First-principles data

With PET-OMat-S (machine-learned potential), we obtain for a (100)-oriented La<sub>2</sub>Sb surface in I4/mmm (d<sub>slab</sub> = 7.0 Å) a specific surface energy of 0.67 J/m^2. With PBE+D3(BJ), we obtain for an ultrathin sheet of HfSeTe in P3m1 (thickness of 2 layers) (remark: doubtful) a work function φ of 4.86 eV. With DFT-LDA, we obtain for a (010)-oriented Ag<sub>3</sub>Zn surface in C2/m (d<sub>slab</sub> = 7.1 Å) a calculated energy band gap of 0.00 eV. With r²SCAN, we obtain for CGe<sub>5</sub>Si<sub>6</sub> in Cm (remark: doubtful: it includes the strain energy of another functional's geometry) a ΔE<sub>f</sub> of 0.17 eV/atom. Calculations on BiLi<sub>2</sub>S<sub>4</sub>Sc in C2/m with PET-OMat-S+D3(BJ) (machine-learned potential) yield a ΔE<sub>f</sub> of -1.39 eV/atom. With GGA-PBE, we obtain for a (11-20)-oriented CoRh surface in R-3m (d<sub>slab</sub> = 5.3 Å) a work function φ of 4.48 eV. Calculations on Ga substituting for Si (site 1 of 5) in SnGeSi14 in P-42m (1 in 28) with GGA-PBE yield a substitutional energy of 0.51 eV. With GGA-PBE, we obtain for the (010) surface of TiPdSi2 in Pmc21 (9.5 Å film) (remark: doubtful: it includes the strain energy of another functional's geometry) a specific surface energy of 1.27 J/m^2.